First-principles data

Q: What does r2SCAN give for cubic Sr3CdO4 in I-43m?
A: The shear modulus is 53 GPa and the Young's modulus is 135 GPa.

Q: What does r2SCAN give for trigonal Sr10AgO2(PO4)6 in P-3?
A: The shear modulus is 30 GPa and the Young's modulus is 81 GPa.

Task: estimate the r2SCAN result for rhombohedral CrZr6Br12 in R-3.
Answer: shear modulus 13 GPa and Young's modulus 32 GPa

Task: estimate the r2SCAN result for Ti2VMo2Rh3C4 in P63/mmc.
Answer: shear modulus 140 GPa and Young's modulus 357 GPa

Task: estimate the r2SCAN+rVV10 result for monoclinic Zr2N2Po in P21/m.
Answer: shear modulus 34 GPa and Young's modulus 91 GPa

Q: What does r2SCAN give for monoclinic Mg2ZnS3 in Cc?
A: The shear modulus is 25 GPa and the Young's modulus is 66 GPa.

Q: What does r2SCAN+rVV10 give for K2BeTiO4 in Pca21?
A: The shear modulus is 38 GPa and the Young's modulus is 97 GPa.

Q: What does r2SCAN give for orthorhombic LaPt in Cmcm?
A: The shear modulus is 22 GPa and the Young's modulus is 61 GPa.